First-principles data

V₂MoAu(001) (space group #129), 12.3 Å film by DFT (r2SCAN) => electronic DOS in a window of about ±0.2 eV centered on the Fermi energy 0.830 states/eV per atom
ScZrN₂(112̄0) (space group #166), 6.4 Å film by HSE12s => electronic DOS in a window of about ±0.2 eV centered on the Fermi energy 0.489 states/eV per atom
MnNiCu2 (space group I4/mmm), (100) surface, 5.3 Å film by HSE12s => electronic DOS in a window of about ±0.2 eV centered on the Fermi energy 0.294 states/eV per atom, spin polarization P close to the Fermi level -12.52 %, maximum local spin moment 4.454 μ_B
InBi (space group #187) by r2SCAN+SOC => electronic DOS in a window of about ±0.2 eV centered on the Fermi energy 0.553 states/eV per atom, average v_F 9.343 10⁵ m/s
Hf₂TlC MAX phase(101̄0), 11.5 Å film by hybrid DFT (HSE06) => electronic DOS in a window of about ±0.2 eV centered on the Fermi energy 0.358 states/eV per atom
Mg₄YPt₂(001) (space group #136), 11.1 Å film by vdW-DF (remark: doubtful) => electronic DOS in a window of about ±0.2 eV centered on the Fermi energy 0.508 states/eV per atom
CaCo₂BP(100) (space group #107), 7.2 Å film by DFT-LDA => electronic DOS in a window of about ±0.2 eV centered on the Fermi energy 0.531 states/eV per atom
NbTi₂C₃ (space group #164) by HSEsol => electronic DOS in a window of about ±0.2 eV centered on the Fermi energy 0.212 states/eV per atom
Sr₂Ga₃ (space group #63) by DFT (PBEsol) => electronic DOS in a window of about ±0.2 eV centered on the Fermi energy 0.563 states/eV per atom, G_VRH 27.62 GPa, Hill-averaged Young's modulus 67.09 GPa, Poisson's ratio (Hill) 0.215, polycrystalline longitudinal sound velocity 4.014 km/s, aggregate shear-wave velocity V_S 2.420 km/s
Ti₈Zn (space group #139) by vdW-DF2 => electronic DOS in a window of about ±0.2 eV centered on the Fermi energy 1.380 states/eV per atom
Co2NiAg (space group P4mm), (110) surface, 5.5 Å film by DFT (PBEsol) => electronic DOS in a window of about ±0.2 eV centered on the Fermi energy 1.116 states/eV per atom, spin polarization P close to the Fermi level -72.26 %, maximum local spin moment 1.839 μ_B
Au3Cu2Zn3 (space group P-62m), (10-10) surface, 12.1 Å film by r2SCAN+SOC => electronic DOS in a window of about ±0.2 eV centered on the Fermi energy 0.311 states/eV per atom
D019 Ti₃Sn (space group #194) by DFT-LDA => electronic DOS in a window of about ±0.2 eV centered on the Fermi energy 1.078 states/eV per atom
Mg₃IrAu₂(101) (space group #123), 15.0 Å film by DFT-LDA => electronic DOS in a window of about ±0.2 eV centered on the Fermi energy 0.409 states/eV per atom
Y₃Ru₂Zn(110) (space group #123), 9.6 Å film by GAM (remark: doubtful) => electronic DOS in a window of about ±0.2 eV centered on the Fermi energy 0.800 states/eV per atom
Ag(311), 8.6 Å film by TM => electronic DOS in a window of about ±0.2 eV centered on the Fermi energy 0.323 states/eV per atom
TiNb₂Mo₃(010) (space group #35), 4.5 Å film by DFT-LDA => electronic DOS in a window of about ±0.2 eV centered on the Fermi energy 1.304 states/eV per atom
HfTiMoNi (space group #216) by HISS => electronic DOS in a window of about ±0.2 eV centered on the Fermi energy 0.354 states/eV per atom, average v_F 4.184 10⁵ m/s
YRhAu₂(100) (space group #139), 6.0 Å film by hybrid DFT (HSE06) => electronic DOS in a window of about ±0.2 eV centered on the Fermi energy 0.518 states/eV per atom
SrPd₂ZnAl(100) (space group #119), 8.3 Å film by OFR2 => electronic DOS in a window of about ±0.2 eV centered on the Fermi energy 0.495 states/eV per atom
Ti₂Pd₂Ag (space group #127) by DFT (PBEsol) => electronic DOS in a window of about ±0.2 eV centered on the Fermi energy 1.016 states/eV per atom, G_VRH 45.25 GPa, Hill-averaged Young's modulus 123.7 GPa, c11 202.5 GPa, c12 127.2 GPa, c13 135.2 GPa
ScZr₂Ni₂(101) (space group #127), 10.4 Å film by DFT (r2SCAN) => electronic DOS in a window of about ±0.2 eV centered on the Fermi energy 0.982 states/eV per atom
Ba₂PdSn₆(101̄0) (space group #164), 11.9 Å film by HSE12s (remark: doubtful) => electronic DOS in a window of about ±0.2 eV centered on the Fermi energy 0.266 states/eV per atom
Fe2CoNi (space group R3m), (11-20) surface, 4.9 Å film by DFT (r2SCAN) (remark: doubtful: the cells may differ in a second way, such as a distortion that only some of them made, so their differences needn't come from the stated change) => electronic DOS in a window of about ±0.2 eV centered on the Fermi energy 0.669 states/eV per atom, spin polarization P close to the Fermi level -51.95 %